Computed values

DFT (r2SCAN) predicts that tetragonal CdCu$_2$GeS$_4$ (I-42m, No. 121) (300 K) has a frequency at 50% cumulative lattice thermal conductivity for 100 nm grains of 45 cm-1 and a frequency at 90% cumulative lattice thermal conductivity for 100 nm grains of 85 cm-1. r²SCAN+rVV10 predicts that monoclinic Ca$_6$S$_5$ (C2/m, No. 12) (600 K) has a frequency at 50% cumulative lattice thermal conductivity for 100 nm grains of 102 cm-1 and a frequency at 90% cumulative lattice thermal conductivity for 100 nm grains of 192 cm-1. DFT (r2SCAN) predicts that full-Heusler Fe2TiGe (Fm-3m) (at 300 K) has a frequency at 50% cumulative lattice thermal conductivity for 100 nm grains of 182 cm-1 and a frequency at 90% cumulative lattice thermal conductivity for 100 nm grains of 284 cm-1. r²SCAN+rVV10 predicts that orthorhombic BiAsSe (Pnma, No. 62) (600 K) has a frequency at 50% cumulative lattice thermal conductivity for 100 nm grains of 47 cm-1 and a frequency at 90% cumulative lattice thermal conductivity for 100 nm grains of 172 cm-1. DFT (r2SCAN) predicts that Ho2ZnS4 (Pnma) (at 600 K) has a frequency at 50% cumulative lattice thermal conductivity for 100 nm grains of 39 cm-1 and a frequency at 90% cumulative lattice thermal conductivity for 100 nm grains of 97 cm-1. r²SCAN+rVV10 predicts that CuIn5Se4S4 (P-42m) (at 300 K) has a frequency at 50% cumulative lattice thermal conductivity for 100 nm grains of 41 cm-1 and a frequency at 90% cumulative lattice thermal conductivity for 100 nm grains of 75 cm-1. DFT (r2SCAN) predicts that monoclinic VScLa$_2$S$_6$ (P2$_1$/c, No. 14) (300 K) has a frequency at 50% cumulative lattice thermal conductivity for 100 nm grains of 57 cm-1 and a frequency at 90% cumulative lattice thermal conductivity for 100 nm grains of 225 cm-1. DFT (r2SCAN) predicts that Cs4KLiGa2F12 (R-3m) (at 300 K) has a frequency at 50% cumulative lattice thermal conductivity for 100 nm grains of 34 cm-1 and a frequency at 90% cumulative lattice thermal conductivity for 100 nm grains of 105 cm-1. DFT (r2SCAN) predicts that PbFCl-type CaHCl (600 K) has a frequency at 50% cumulative lattice thermal conductivity for 100 nm grains of 124 cm-1 and a frequency at 90% cumulative lattice thermal conductivity for 100 nm grains of 197 cm-1. DFT (r2SCAN) gives CdSiN2 (Pna21) (at 600 K) a frequency at 50% cumulative lattice thermal conductivity for 100 nm grains of 79 cm-1 and a frequency at 90% cumulative lattice thermal conductivity for 100 nm grains of 420 cm-1. r²SCAN+rVV10 gives monoclinic GaS (C2/m, No. 12) (300 K) a frequency at 50% cumulative lattice thermal conductivity for 100 nm grains of 76 cm-1 and a frequency at 90% cumulative lattice thermal conductivity for 100 nm grains of 130 cm-1. DFT (r2SCAN) predicts that NaLi2AsO4 (Pmn21) (at T = 300 K) has a frequency at 50% cumulative lattice thermal conductivity for 100 nm grains of 83 cm-1 and a frequency at 90% cumulative lattice thermal conductivity for 100 nm grains of 269 cm-1. DFT (r2SCAN) predicts that tetragonal ZrHfGe$_2$O$_8$ (I-4m2, No. 119) (600 K) has a frequency at 50% cumulative lattice thermal conductivity for 100 nm grains of 94 cm-1 and a frequency at 90% cumulative lattice thermal conductivity for 100 nm grains of 357 cm-1. DFT (r2SCAN) gives rhombohedral ordered Mg$_{0.5}$Zn$_{0.5}$O (R-3m, No. 166) (600 K) a frequency at 50% cumulative lattice thermal conductivity for 100 nm grains of 168 cm-1 and a frequency at 90% cumulative lattice thermal conductivity for 100 nm grains of 397 cm-1. r²SCAN+rVV10 predicts that orthorhombic ZnSr$_2$As$_2$ (Cmc2$_1$, No. 36) (600 K) has a frequency at 50% cumulative lattice thermal conductivity for 100 nm grains of 44 cm-1 and a frequency at 90% cumulative lattice thermal conductivity for 100 nm grains of 137 cm-1. DFT (r2SCAN) predicts that Al3O3(PO4) (R3m) (at 300 K) has a frequency at 50% cumulative lattice thermal conductivity for 100 nm grains of 133 cm-1 and a frequency at 90% cumulative lattice thermal conductivity for 100 nm grains of 375 cm-1. r²SCAN+rVV10 predicts that Ca4AsNTe (Cmcm) (at 300 K) has a frequency at 50% cumulative lattice thermal conductivity for 100 nm grains of 79 cm-1 and a frequency at 90% cumulative lattice thermal conductivity for 100 nm grains of 443 cm-1. r²SCAN+U predicts that cubic CrBa$_2$SbO$_6$ (Fm-3m, No. 225) (300 K) has a frequency at 50% cumulative lattice thermal conductivity for 100 nm grains of 96 cm-1 and a frequency at 90% cumulative lattice thermal conductivity for 100 nm grains of 267 cm-1. r²SCAN+rVV10 predicts that BaSrMgSbP (Cmc21) (at 300 K) has a frequency at 50% cumulative lattice thermal conductivity for 100 nm grains of 53 cm-1 and a frequency at 90% cumulative lattice thermal conductivity for 100 nm grains of 161 cm-1. DFT (r2SCAN) gives tetragonal MgTlRbF$_4$ (I4mm, No. 107) (300 K) a frequency at 50% cumulative lattice thermal conductivity for 100 nm grains of 118 cm-1 and a frequency at 90% cumulative lattice thermal conductivity for 100 nm grains of 344 cm-1. DFT (r2SCAN) gives monoclinic AlScLa$_2$O$_6$ (P2$_1$/c, No. 14) (600 K) a frequency at 50% cumulative lattice thermal conductivity for 100 nm grains of 81 cm-1 and a frequency at 90% cumulative lattice thermal conductivity for 100 nm grains of 431 cm-1. r²SCAN+rVV10 gives Ba3AlSb3 (Cmce) (at 600 K) a frequency at 50% cumulative lattice thermal conductivity for 100 nm grains of 31 cm-1 and a frequency at 90% cumulative lattice thermal conductivity for 100 nm grains of 73 cm-1. r²SCAN+rVV10 gives orthorhombic Mn$_3$Cs$_2$S$_4$ (Ibam, No. 72) (300 K) a frequency at 50% cumulative lattice thermal conductivity for 100 nm grains of 47 cm-1 and a frequency at 90% cumulative lattice thermal conductivity for 100 nm grains of 145 cm-1. DFT (r2SCAN) predicts that Ca3Ga2N4 (C2/c) (at 300 K) has a frequency at 50% cumulative lattice thermal conductivity for 100 nm grains of 83 cm-1 and a frequency at 90% cumulative lattice thermal conductivity for 100 nm grains of 258 cm-1.